DFT results

Q: What does PBEsol ΔSCF on r2SCAN+rVV10 geometries give for a surface Zn atom (bonded to 3 O, and to O of the adsorbate; 1.6 Å below the adsorbate-free surface's top heavy atom) beside intact adsorbed hexafluoroacetylacetone (enol) on clean amorphous InGaZnO₄ (adsorbate coverage of 0.86 per nm²) (remark: its lab check passed, but had no case like this; one small patch, and a learned potential made the glass; its calibration, in a metal, may not carry over; at best metastable, as a reacted form is lower; a bond of the surface opens)?
A: The EB(Zn 2p3/2) (adsorbate-free surface E_vac = 0, calibrated to one experimental line) is 1027.17 eV.